[DFT-r2SCAN] Pt4BeZn2 (P4/mmm): net spin moment = 0.00 μB per atom
[DFT-r2SCAN] RbPd5TlTe2 (P4/mmm): net spin moment = 0.00 μB per atom
[DFT-r2SCAN] In2VO5 (Pnma) (remark: the magnetic order is undecided): net spin moment = 0.12 μB per atom
[DFT-r2SCAN] KMg4(BO3)3 (P2/c): net spin moment = 0.00 μB per atom
[DFT-HSE06] Ca2(CN2)F2 (P2_1/m): net spin moment = 0.00 μB per atom
[DFT-r2SCAN] Rb2Po2O5 (Ima2): net spin moment = 0.00 μB per atom
[DFT-r2SCAN] SrSnO3 (R-3c): net spin moment = 0.00 μB per atom
[DFT-r2SCAN] Cs2HF (P4/mmm): net spin moment = 0.00 μB per atom